diamond (carbon), sodium substitutional (NaC), charge -2, spin 1/2, about C3v symmetry, nucleus: C with 3 C at 1.46 Å and 1 Na at 1.91 Å, 3.15 Å from the atom with the most spin, mean of 3 alike / DD-PBE0 on HSE06 geometries / ¹³C isotropic hyperfine parameter a_iso: 5.55 MHz / axial component b of the carbon-13 hyperfine tensor (A∥ = a + 2b): 5.38 MHz / atomic spin population (Voronoi partitioning): 0.041 electrons